When a phosphorus dopant on a germanium site (next to 1 Ge, 1 Si and 2 Sn) in monoclinic Sn2SiGe2 (space group Cm, #8) (x_P = 25%) is calculated with GGA-PBEsol, the density of states within about 0.4 eV of the Fermi level is 0.257 states/eV per atom.

We ran DD-PBE0 on rhombohedral InAl3P3As (space group R3m, #160) and found that its calculated widest gap near the Fermi level is 1.903 eV and its calculated gap between filled and empty levels is 1.903 eV.

We ran r²SCAN on a neutral magnesium interstitial in cubic SrMg4La (space group F-43m, #216) (simulation box of 24 atoms) and found that its largest shift of a host atom is 0.771 Å.

When monoclinic Bi2SSe2 (space group C2/m, #12) is calculated with r²SCAN, the lattice constant a is 7.147 Å, the lattice constant b is 12.60 Å and the lattice constant c is 4.075 Å.

We ran r²SCAN on tetragonal RbNaCd2Bi2 (space group P4mm, #99) and found that its bulk modulus is 17 GPa.

We ran r2SCAN+rVV10 on orthorhombic ZrSnTe4 (space group Cmc2_1, #36) and found that its density is 6.202 g/cm³, its mean distance to the nearest neighbour is 2.836 Å, its lattice constant a is 4.080 Å, its lattice constant b is 16.48 Å, its lattice constant c is 11.47 Å and its mean distance from Zr to its 8 nearest neighbours is 3.017 Å.

We ran r²SCAN on a cadmium dopant on an indium site (site 1 of 3) in cubic Au4In7Bi (space group P-43m, #215) (1 of 14 replaced) and found that its lattice constant a is 6.637 Å, its mean distance from the doped site to its 4 nearest neighbours is 2.917 Å and its change in volume per atom is -0.509 %.

When a tetragonal Au2Sn(1 0 1) slab (space group I4/mmm, #139) (slab thickness = 13.6 Å) is calculated with r²SCAN, the density of states within about 0.2 eV of the Fermi level is 0.325 states/eV per atom.